Calculations on a (10-11)-oriented CaTiO3 surface (space group R-3) (17.4 Å film) with GGA-PBEsol yield an electron affinity of 1.43 eV.
Calculations on ZrTiNbN3 (space group C2/c) with vdW-DF2 yield a N(E) within ~0.4 eV of EF of 0.440 states/eV per atom.
Calculations on Tl2Cu2HfS4 (space group C2/m) with N12 (remark: doubtful) yield an electron band mass of 0.46 m₀.
Calculations on magnesium substituting for silicon in SiO2 (space group P6322) (8.33% Mg) with GGA-PBEsol yield a total spin magnetic moment of the cell of 2 μ_B and a maximum spin magnetic moment on a single atom of 0.302 μ_B.
With r²SCAN, we obtain for barium substituting for rubidium (6-fold site) in Rb4CdBr6 (space group R-3c) (1 in 16) a lattice parameter a of 13.19 angstrom, a lattice parameter c of 16.25 angstrom, an average distance from the impurity site to the 6 nearest atoms of 3.220 angstrom and a change in cell volume per atom of 0.604 %.
Calculations on Ti5Cu2Ni (space group I4/mmm) with MACE-MPA-0 (machine-learned potential) yield a bulk elastic modulus of 122 GPa.
Calculations on the (110) surface of SrAuBi (space group F-43m) (12.5 Å film) with LDA (remark: doubtful: it includes the strain energy of another functional's geometry) yield a surface energy of 0.87 J m⁻².
With PET-OMAD-S (machine-learned potential), we obtain for W substituting for Sc (14-fold site) in Sc4PtCu2Ga (space group R-3m) (1 in 16) a substitution energy of 2.85 eV.
Calculations on Al substituting for Zn in RuCu3Zn4 (space group P4/mmm) (1 in 16) with HSE06 yield a N(E) within ~0.4 eV of EF of 0.282 states/eV per atom.
Calculations on a (110)-oriented ScZrP2 surface (space group P4/mmm) (5.2 Å film) with r²SCAN yield a N(E) within ~0.2 eV of EF of 0.337 states/eV per atom.
Calculations on a (11-20)-oriented BaSrZn2Sn2 surface (space group P-3m1) (4.6 Å film) with HSE06 yield an ionization potential of 3.33 eV.
With HISS, we obtain for Cl substituting for N (site 2 of 2) in Ta2N (space group P-31m) (1 in 9) a N(E) within ~0.4 eV of EF of 0.338 states/eV per atom.
With GGA-PBEsol, we obtain for sulfur substituting for oxygen (6-fold site) in Ca6PtO8 (space group Fm-3m) (1 in 32) a lattice parameter a of 9.487 angstrom, an average distance from the impurity site to the 6 nearest atoms of 2.521 angstrom and a change in cell volume per atom of 2.460 %.
Calculations on In substituting for Ge in L12 Ni3Ge (space group Pm-3m) (1 in 8) with GGA-PBEsol yield a N(E) within ~0.4 eV of EF of 0.782 states/eV per atom.
With mBEEF, we obtain for a neutral lithium-site vacancy in LiCNS (space group Pnma) (32-atom cell) (remark: doubtful: the moment doesn't fit the electron count, so bands are partly filled on this k-mesh) a calculated widest DOS gap near the Fermi level EF of 3.949 eV and a calculated energy separation between the highest filled and lowest empty states of 0.000 eV.
Calculations on LuTaN2O (space group Fmmm) with MACE-MPA-0 (machine-learned potential) yield a largest normal-mode wavenumber at the simulation cell's Brillouin-zone center of 947.0 cm⁻¹.